Task: estimate the r2SCAN+rVV10 result for the reaction C5H9O2* + H2 → tBuCOOH + H* at a full inhibitor layer of pivalic acid (bound by tBuCOOH + NH2* → C5H9O2* + NH3; 3.4 per nm²) on amorphous Si3N4 with 4.3×10¹⁴ cm⁻² NH2 and 4.3×10¹⁴ cm⁻² NH (in-plane cell area 1.16 nm²) (remark: one patch of a glass that a learned potential made; the slab has a lower form).
Answer: dTS(H–O) of the bond formed in the reaction 1.19 Å, dTS(H–Si) of the bond formed in the reaction 1.67 Å, transition-state distance of the cleaved H-H bond 1.02 Å, O–Si separation at the saddle point for the bond that breaks 1.83 Å, lower bound on the saddle-point imaginary frequency 772 cm⁻¹ and zero-point correction to the TS energy referenced to the separated reactants 0.16 eV

Q: What does r2SCAN+rVV10 give for the reaction OH* + CF3COOH → O2CCF3* + H2O on methylated a-SiO2 (SiOCH model) with 2.8 Si-CH3 and 1.4 OH per nm² (in-plane cell area 1.45 nm²) (remark: one patch of a glass that a learned potential made; the slab may have a lower form)?
A: The dTS(H–O) of the bond formed in the reaction is 0.97 Å, the dTS(Si–O) of the bond formed in the reaction is 1.71 Å, the O–H separation at the saddle point for the bond that breaks is 1.94 Å, the Si–O separation at the saddle point for the bond that breaks is 2.30 Å, the lower bound on the saddle-point imaginary frequency is 119 cm⁻¹ and the zero-point correction to the TS energy referenced to the separated reactants is 0.03 eV.